Computed values

DFT-PBEsol predicts that a (110)-oriented film of V₃W₆Cr₂ (about 8 Å thick (on the ordered crystal's own axes), with Mn for the outermost Cr) has an electron work function of 4.63 eV.
DFT-r2SCAN predicts that the (1 0 1) facet of Ti₃Ru₂Cu [P4/mmm] (8.7 Å film) has an electron work function of 3.57 eV.
r²SCAN+SOC predicts that the (1 0 0) facet of Hf₄NbC₅ [I4/m] (3.6 Å film) has an electron work function of 3.82 eV.
DFT-r2SCAN gives the (001) surface of IrIn2O6 [P42/mnm] (9.8 Å film) an electron work function of 4.69 eV.
DFT-PBEsol gives the (1 1 0) facet of Mn₄CuAl₅ [P4/mmm] (3.9 Å film) an electron work function of 4.54 eV.
DFT-PBEsol gives the (1 1 1) facet of L12 TaRh₃ (13.3 Å film) an electron work function of 5.07 eV.
DFT-r2SCAN predicts that the (1 0 0) facet of CaPt₂Ga₂ [I4/mmm] (6.1 Å film) has an electron work function of 3.87 eV.
DFT-HSE06 predicts that the (1 1 0) facet of V₂MoCr [P4/mmm] (6.3 Å film) has an electron work function of 4.80 eV.
DFT-PBEsol gives the (11-20) surface of YVN2 [P63/mmc] (6.1 Å film) an electron work function of 2.65 eV.
DFT-r2SCAN gives the (1 0 0) facet of Au₃AgIn₅ [I-4m2] (9.2 Å film) an electron work function of 4.26 eV.
rVV10 gives a nanosheet of AgSb₂Te₄ [R-3m] (2 layers) an electron work function of 5.04 eV.
DFT-r2SCAN gives the (0 0 1) facet of YScIr [Pnma] (17.1 Å film) an electron work function of 3.03 eV.
DFT-PBEsol predicts that the (0 1 0) facet of Ba₃Ge₄ [Immm] (7.5 Å film) has an electron work function of 3.30 eV.
DFT-HSE06 predicts that the (0001) facet of Ti₃Mo₂ [R-3m] (18.3 Å film) has an electron work function of 3.61 eV.
DFT-r2SCAN predicts that the (0 1 0) facet of V₅Ni [Cmmm] (12.0 Å film) has an electron work function of 4.71 eV.
HISS+SOC predicts that the (110) surface of Pb2SSe [I41/amd] (6.4 Å film) (remark: doubtful) has an electron work function of 4.93 eV.
HISS+SOC predicts that the (1 1 0) facet of TiPt₂Al [P4/mmm] (6.0 Å film) has an electron work function of 4.59 eV.
DFT-HSE06 predicts that a (0001) film of CrAl3 (about 9 Å thick, with In for the outermost Al) (remark: doubtful) has an electron work function of 3.93 eV.
r²SCAN+D3(BJ) gives the (1 1 0) facet of LiScPdSn [F-43m] (9.1 Å film) an electron work function of 2.81 eV.
DFT-r2SCAN predicts that a (10-10)-oriented film of Ti₃Pd₃Ge₂Si (about 11 Å thick (on the ordered crystal's own axes), with Ta for the outermost Ge) has an electron work function of 3.97 eV.
r²SCAN+SOC predicts that the (11-20) facet of Nb₄SnC₂S [P-6m2] (4.9 Å film) has an electron work function of 3.79 eV.
DFT-r2SCAN predicts that a (100) film of Mn4GaAl (about 8 Å thick ({110} on the underlying tetragonal axes), with Si for the outermost Al) (remark: doubtful) has an electron work function of 4.56 eV.
AM05 predicts that a (100)-oriented film of Ca₂AgIn (about 10 Å thick ({110} on the underlying cubic axes)) has an electron work function of 2.34 eV.
BEEF-vdW predicts that the (1 0 1) facet of BaFeP [P4/nmm] (10.6 Å film) has an electron work function of 3.27 eV.